DFT results

* Zn5S2Se2Te (Imm2): Stillinger-Weber (force field) volume 22.8 Å³/atom
* NbHfN2 (P-6m2, hexagonal), substitutional oxygen impurity at the nitrogen site, 1 in 18: DFT (PBEsol) substitution energy -1.00 eV
* ordered HfSe1.5Te0.5 (P3m1, trigonal): optB88-vdW density of states within about 0.4 eV of the Fermi level 0.393 states/eV per atom
* wolframite-type TaInO4, (0 0 1) face, 10.3 Å film: optB86b-vdW ionization energy 6.90 eV
* ordered Zr0.5Ti0.5O2 (P21, monoclinic), (0 0 1) face, 15.4 Å film: DFT (PBE) electron affinity 1.62 eV
* GaAlP2 (R3m), (11-20) surface, 11.7 Å film: DFT (PBE) mean distance to the nearest neighbour 2.360 Å, distance between the film's outermost nuclei 10.13 Å, shortest distance between two atoms 2.338 Å
* RuTiO4 (P-421m, tetragonal), (1 0 0) face, 9.3 Å film: DFT (PBEsol) surface energy 1.33 J/m2
* SiC (P63/mmc), (10-10) surface, 12.4 Å film: DFT (PBEsol) surface energy 3.34 J/m2; vs measured: SiC (hexagonal, P63mc): mean surface energy 3 J/m²
* HgCd2SeTe2 (P3m1, trigonal): DFT (PBEsol) (remark: doubtful) shear modulus (Hill average) 13.28 GPa, Young's modulus (Hill average) 36.19 GPa, elastic constant C11 64.93 GPa, elastic constant C12 36.84 GPa, elastic constant C13 29.99 GPa, elastic constant C33 70.92 GPa
* Zr10Al3Sb3 (P-62m), Ga substituting for Al, 1 in 6: vdW-DF (remark: doubtful: it includes the strain energy of another functional's geometry) substitution energy -0.15 eV
* ordered Al0.75In0.25 (I4/mmm, tetragonal), neutral indium on the aluminum site (site 1 of 2), 36-atom cell, In-rich: DFT (PBE) defect formation energy 0.39 eV
* 1T-HfS2 (P-3m1), sheet, 1 layer: rev-vdW-DF2 ionization energy 6.59 eV